Computed values

| crystal | symmetry | method | remark | result |
|---|---|---|---|---|
| SnC5Si2 | I-4 | GFN1-xTB (tight binding) | - | elastic stiffness constant C13 169.8 GPa; elastic stiffness constant C33 395.7 GPa; elastic stiffness constant C44 183.5 GPa; Poisson's ratio from the Hill-averaged bulk and shear moduli 0.245; empirical-model Hv 22.45 GPa; longitudinal wave speed cL in a polycrystal 9.517 km s⁻¹ |
| MgCdZn3Se5 | R3m | DFT (PBEsol) | - | elastic stiffness constant C13 37.51 GPa; elastic stiffness constant C33 104.5 GPa; elastic stiffness constant C44 16.49 GPa; Poisson's ratio from the Hill-averaged bulk and shear moduli 0.338; longitudinal wave speed cL in a polycrystal 4.131 km s⁻¹; polycrystalline transverse sound velocity 2.044 km s⁻¹ |
| LaScCu2 | P4/mmm | DFT (PBEsol) | - | elastic stiffness constant C13 60.04 GPa; elastic stiffness constant C33 126.5 GPa; elastic stiffness constant C44 27.48 GPa; direction-averaged Drude plasma frequency 4.954 eV; ωp (basal plane) 5.270 eV; bare c-axis plasma frequency ωp,c 4.252 eV |
| Al3As2P | P3m1 | DFT (PBEsol) | - | elastic stiffness constant C13 40.12 GPa; elastic stiffness constant C33 149.6 GPa; elastic stiffness constant C44 36.79 GPa; Poisson's ratio from the Hill-averaged bulk and shear moduli 0.269; empirical-model Hv 6.315 GPa; longitudinal wave speed cL in a polycrystal 6.340 km s⁻¹ |
| PdMoHf2 | P4/mmm | DFT (PBEsol) | - | elastic stiffness constant C13 116.9 GPa; elastic stiffness constant C33 258.1 GPa; elastic stiffness constant C44 61.69 GPa; direction-averaged Drude plasma frequency 4.691 eV; ωp (basal plane) 4.923 eV; bare c-axis plasma frequency ωp,c 4.189 eV |
| Co2CdO3 | P3m1 | DFT (PBEsol) | not the ground state | elastic stiffness constant C13 98.83 GPa; elastic stiffness constant C33 203.1 GPa; elastic stiffness constant C44 6.87 GPa; maximum atom-resolved spin moment 2.369 μB; Poisson's ratio from the Hill-averaged bulk and shear moduli 0.446; longitudinal wave speed cL in a polycrystal 4.884 km s⁻¹ |
| Rb2TeF4Br2 | I4/mmm | DFT (PBEsol) | - | elastic stiffness constant C13 10.76 GPa; elastic stiffness constant C33 27.66 GPa; elastic stiffness constant C44 2.78 GPa; Poisson's ratio from the Hill-averaged bulk and shear moduli 0.369; longitudinal wave speed cL in a polycrystal 2.353 km s⁻¹; polycrystalline transverse sound velocity 1.072 km s⁻¹ |
| NbZrCN | P4/mmm | r2SCAN meta-GGA | - | elastic stiffness constant C13 126.4 GPa; elastic stiffness constant C33 531.0 GPa; elastic stiffness constant C44 150.6 GPa; Poisson's ratio from the Hill-averaged bulk and shear moduli 0.236; longitudinal wave speed cL in a polycrystal 8.368 km s⁻¹; polycrystalline transverse sound velocity 4.917 km s⁻¹ |
| PtIr | R-3m | r2SCAN meta-GGA | - | elastic stiffness constant C13 211.9 GPa; elastic stiffness constant C33 567.2 GPa; elastic stiffness constant C44 149.8 GPa; Poisson's ratio from the Hill-averaged bulk and shear moduli 0.316; longitudinal wave speed cL in a polycrystal 4.827 km s⁻¹; polycrystalline transverse sound velocity 2.502 km s⁻¹ |
| BaSrZnGe | R3m | DFT (PBEsol) | - | elastic stiffness constant C13 7.06 GPa; elastic stiffness constant C33 37.38 GPa; elastic stiffness constant C44 5.82 GPa; Poisson's ratio from the Hill-averaged bulk and shear moduli 0.255; longitudinal wave speed cL in a polycrystal 3.155 km s⁻¹; polycrystalline transverse sound velocity 1.809 km s⁻¹ |
| Sc2SeS | R3m | DFT (PBEsol) | - | elastic stiffness constant C13 67.99 GPa; elastic stiffness constant C33 190.3 GPa; elastic stiffness constant C44 76.91 GPa; Poisson's ratio from the Hill-averaged bulk and shear moduli 0.240; longitudinal wave speed cL in a polycrystal 6.375 km s⁻¹; polycrystalline transverse sound velocity 3.726 km s⁻¹ |
| GaCuNi2 | I4/mmm | DFT (PBEsol) | - | elastic stiffness constant C13 173.0 GPa; elastic stiffness constant C33 232.2 GPa; elastic stiffness constant C44 122.3 GPa; Poisson's ratio from the Hill-averaged bulk and shear moduli 0.325; longitudinal wave speed cL in a polycrystal 5.637 km s⁻¹; polycrystalline transverse sound velocity 2.871 km s⁻¹ |
| AlPd3 | I4/mmm | DFT (PBEsol) | - | elastic stiffness constant C13 175.9 GPa; elastic stiffness constant C33 225.5 GPa; elastic stiffness constant C44 89.05 GPa; direction-averaged Drude plasma frequency 5.465 eV; ωp (basal plane) 4.966 eV; bare c-axis plasma frequency ωp,c 6.345 eV |
| La2SrS2F4 | I4/mmm | DFT (PBEsol) | - | elastic stiffness constant C13 65.73 GPa; elastic stiffness constant C33 141.2 GPa; elastic stiffness constant C44 47.41 GPa; Poisson's ratio from the Hill-averaged bulk and shear moduli 0.284; longitudinal wave speed cL in a polycrystal 5.405 km s⁻¹; polycrystalline transverse sound velocity 2.970 km s⁻¹ |
| HgCdBeTe3 | P3m1 | DFT (PBEsol) | - | elastic stiffness constant C13 31.56 GPa; elastic stiffness constant C33 88.54 GPa; elastic stiffness constant C44 15.97 GPa; Poisson's ratio from the Hill-averaged bulk and shear moduli 0.331; longitudinal wave speed cL in a polycrystal 3.243 km s⁻¹; polycrystalline transverse sound velocity 1.629 km s⁻¹ |
| As2CuO4 | P4/ncc | DFT (PBEsol) | not the ground state | elastic stiffness constant C13 19.24 GPa; elastic stiffness constant C33 167.8 GPa; elastic stiffness constant C44 10.20 GPa; maximum atom-resolved spin moment 0.529 μB; Poisson's ratio from the Hill-averaged bulk and shear moduli 0.332 |
| MgLiRbS2 | I-4m2 | DFT (PBEsol) | - | elastic stiffness constant C13 13.48 GPa; elastic stiffness constant C33 43.00 GPa; elastic stiffness constant C44 8.50 GPa; longitudinal wave speed cL in a polycrystal 4.280 km s⁻¹; polycrystalline transverse sound velocity 2.428 km s⁻¹; Debye temperature ΘD from the average sound velocity 283.6 K |
| Ca2RbCsAs2 | P4mm | DFT (PBEsol) | - | elastic stiffness constant C13 15.24 GPa; elastic stiffness constant C33 35.46 GPa; elastic stiffness constant C44 6.23 GPa; Poisson's ratio from the Hill-averaged bulk and shear moduli 0.288; longitudinal wave speed cL in a polycrystal 3.238 km s⁻¹; polycrystalline transverse sound velocity 1.767 km s⁻¹ |
| MoWNbTa | P4mm | DFT (PBEsol) | - | elastic stiffness constant C13 170.5 GPa; elastic stiffness constant C33 401.0 GPa; elastic stiffness constant C44 69.09 GPa; direction-averaged Drude plasma frequency 7.937 eV; ωp (basal plane) 7.985 eV; bare c-axis plasma frequency ωp,c 7.839 eV |
| Gd3As2Bi | P-3m1 | r2SCAN meta-GGA | - | elastic stiffness constant C13 49.53 GPa; elastic stiffness constant C33 115.1 GPa; elastic stiffness constant C44 59.33 GPa; maximum atom-resolved spin moment 7.060 μB; Poisson's ratio from the Hill-averaged bulk and shear moduli 0.239; longitudinal wave speed cL in a polycrystal 3.939 km s⁻¹ |
| GeSi7C8 | P-4m2 | DFT (PBEsol) | - | elastic stiffness constant C13 135.2 GPa; elastic stiffness constant C33 378.8 GPa; elastic stiffness constant C44 234.6 GPa; Poisson's ratio from the Hill-averaged bulk and shear moduli 0.173; empirical-model Hv 27.40 GPa; longitudinal wave speed cL in a polycrystal 11.29 km s⁻¹ |
| Al5In3P6As2 | R3m | DFT (PBEsol) | - | elastic stiffness constant C13 41.53 GPa; elastic stiffness constant C33 144.8 GPa; elastic stiffness constant C44 33.01 GPa; Poisson's ratio from the Hill-averaged bulk and shear moduli 0.283; empirical-model Hv 5.729 GPa; longitudinal wave speed cL in a polycrystal 5.816 km s⁻¹ |
| Mn3Co4Ge | I4/mmm | DFT (PBEsol) | - | elastic stiffness constant C13 184.1 GPa; elastic stiffness constant C33 317.0 GPa; elastic stiffness constant C44 152.5 GPa; maximum atom-resolved spin moment 2.901 μB; Poisson's ratio from the Hill-averaged bulk and shear moduli 0.293; longitudinal wave speed cL in a polycrystal 6.542 km s⁻¹ |
| MnCoAl | P4/nmm | DFT (PBEsol) | - | elastic stiffness constant C13 166.2 GPa; elastic stiffness constant C33 265.4 GPa; elastic stiffness constant C44 174.8 GPa; maximum atom-resolved spin moment 1.396 μB; Poisson's ratio from the Hill-averaged bulk and shear moduli 0.253; longitudinal wave speed cL in a polycrystal 7.287 km s⁻¹ |
| AlNiTa | P-6m2 | DFT (PBEsol) | - | elastic stiffness constant C13 122.0 GPa; elastic stiffness constant C33 288.7 GPa; elastic stiffness constant C44 84.49 GPa; Poisson's ratio from the Hill-averaged bulk and shear moduli 0.304; longitudinal wave speed cL in a polycrystal 5.359 km s⁻¹; polycrystalline transverse sound velocity 2.845 km s⁻¹ |
| KCs2OCl | P4/mmm | DFT (PBEsol) | - | elastic stiffness constant C13 7.03 GPa; elastic stiffness constant C33 45.72 GPa; elastic stiffness constant C44 7.21 GPa; Poisson's ratio from the Hill-averaged bulk and shear moduli 0.274; longitudinal wave speed cL in a polycrystal 3.013 km s⁻¹; polycrystalline transverse sound velocity 1.681 km s⁻¹ |
| PbSr3S4 | P4/mmm | DFT-LDA | - | elastic stiffness constant C13 18.94 GPa; elastic stiffness constant C33 141.0 GPa; elastic stiffness constant C44 22.10 GPa; Poisson's ratio from the Hill-averaged bulk and shear moduli 0.257; longitudinal wave speed cL in a polycrystal 4.681 km s⁻¹; polycrystalline transverse sound velocity 2.676 km s⁻¹ |
| AlHgSCl | P3m1 | DFT-LDA | - | elastic stiffness constant C13 8.55 GPa; elastic stiffness constant C33 34.49 GPa; elastic stiffness constant C44 5.69 GPa; Poisson's ratio from the Hill-averaged bulk and shear moduli 0.287 |
| Hf2CTe | R-3m | DFT (PBEsol) | - | elastic stiffness constant C13 96.38 GPa; elastic stiffness constant C33 278.5 GPa; elastic stiffness constant C44 86.51 GPa; direction-averaged Drude plasma frequency 3.257 eV; ωp (basal plane) 3.752 eV; in-plane ρ0 × λ (⊥ c) 17.93 10⁻¹⁶ Ω m² |
| CdNaKS2 | I-4m2 | DFT-LDA | - | elastic stiffness constant C13 16.82 GPa; elastic stiffness constant C33 55.31 GPa; elastic stiffness constant C44 1.76 GPa; Poisson's ratio from the Hill-averaged bulk and shear moduli 0.373 |
| AuSrSb | P-6m2 | AM05 | - | elastic stiffness constant C13 18.46 GPa; elastic stiffness constant C33 71.42 GPa; elastic stiffness constant C44 19.84 GPa; Poisson's ratio from the Hill-averaged bulk and shear moduli 0.282; longitudinal wave speed cL in a polycrystal 3.386 km s⁻¹; polycrystalline transverse sound velocity 1.865 km s⁻¹ |
| InLa2Si | P4/mmm | DFT (PBEsol) | - | elastic stiffness constant C13 43.74 GPa; elastic stiffness constant C33 84.77 GPa; elastic stiffness constant C44 32.21 GPa; direction-averaged Drude plasma frequency 3.835 eV; ωp (basal plane) 3.762 eV; bare c-axis plasma frequency ωp,c 3.977 eV |